First-principles data

Q: What does r²SCAN give for the (11-20) surface of CuCrS2 (R3m) (6.9 Å film)?
A: The largest spin moment on one atom is 3.083 μB.

Q: What does PBE give for a neutral Asᵢ center in cubic ordered AlAs₀.₂₅P₀.₇₅ (P4̄3m) (supercell size: 32 atoms)?
A: The largest spin moment on one atom is 0.154 μB.

Task: estimate the r²SCAN result for a (110)-oriented film of europium(II) oxide (t ≈ 9 Å, outermost Eu atoms replaced with Y).
Answer: largest spin moment on one atom 6.714 μB

Task: estimate the PBEsol result for rhombohedral MgNiO₂(112̄0) surface (R3̄m) (7.4 Å thin film).
Answer: largest spin moment on one atom 1.475 μB